DFT results

HfZrO4 [Pc], W on Hf's site next to a vacancy of Zr, polar orthorhombic phase, Hf and Zr in alternate (001) planes, charge -3, spin 1/2, about C1 symmetry, nucleus: Zr with 7 O at 2.04 to 2.25 Å, 3.47 Å from the atom with the most spin
functional: DD-PBE0 on HSE06 geometries
remark: hardly checked against measurements for such a metal; the isotropic part is numerically unsure by about 3 MHz; the isotropic part lacks core polarization
⁹¹Zr isotropic hyperfine coupling constant: -13.8 MHz

m-ZrO2, strontium dopant on a zirconium site (SrZr), charge -1, spin 1/2, about C1 symmetry, nucleus: Zr with 7 O at 2.03 to 2.44 Å, 2.04 Å from the atom with the most spin
functional: HSE06
remark: this charge is never the stable one; the isotropic part is numerically unsure by about 3 MHz; the isotropic part lacks core polarization
⁹¹Zr isotropic hyperfine coupling constant: 15.0 MHz

monoclinic HfO2 [#14], zirconium-lanthanum pair (ZrHf–LaHf), charge +2, spin 3/2, about C1 symmetry, nucleus: Zr with 7 O at 2.05 to 2.19 Å, part of the defect, 7.86 Å from the atom with the most spin
functional: PBEsol on HSE06 geometries
remark: the isotropic part is numerically unsure by about 3 MHz; the isotropic part lacks core polarization
⁹¹Zr isotropic hyperfine coupling constant: 3.41 MHz

wurtzite AlN [P63mc], Y on Al's site next to Zr on Al's site, charge 0, spin 1/2, about Cs symmetry, nucleus: Zr with 5 N at 2.05 to 2.72 Å, part of the defect and with the most spin
functional: r2SCAN on HSE06 geometries
remark: hardly checked against measurements for such a metal; much of the isotropic part may be the PAW potential's error; the isotropic part is numerically unsure by about 3 MHz; the orbital term is left out, and may be large; the isotropic part lacks core polarization; in a test radical the isotropic part was over 25% off the all-electron value
⁹¹Zr isotropic hyperfine coupling constant: 39.5 MHz

α-Al2O3, hydrogen-zirconium pair (H_i–Zr_Al), charge -1, spin 1/2, about C1 symmetry, nucleus: Zr with 1 H at 1.77 Å and 6 O at 2.07 to 2.22 Å, part of the defect and with the most spin
functional: DD-PBE0 on HSE06 geometries
remark: hardly checked against measurements for such a metal; much of the isotropic part may be the PAW potential's error; the isotropic part is numerically unsure by about 3 MHz; the orbital term is left out, and may be large; the isotropic part lacks core polarization
⁹¹Zr isotropic hyperfine coupling constant: 161 MHz

ZrSiO4 [I41/amd], vacancy of O next to a vacancy of O, charge -1, spin 1/2, about C2 symmetry, nucleus: Zr with 6 O at 2.23 to 2.32 Å, with the most spin
functional: r2SCAN on HSE06 geometries
remark: hardly checked against measurements for such a metal; this charge is never the stable one; much of the isotropic part may be the PAW potential's error; the isotropic part is numerically unsure by about 3 MHz; the orbital term is left out, and may be large; the isotropic part lacks core polarization; in a test radical the isotropic part was over 25% off the all-electron value
⁹¹Zr isotropic hyperfine coupling constant: 121 MHz